DFT results

Formula	Space group	Theory	Remark	Mixing energy relative to Zn$_{2}$Sn$_{2}$P$_{3}$As and Zn$_{2}$Sn$_{2}$Bi$_{3}$As in the C2 structure [meV atom⁻¹]
Zn$_{2}$Sn$_{2}$BiP$_{2}$As	C2	optB88-vdW	doubtful: it includes the strain energy of another functional's geometry	36.06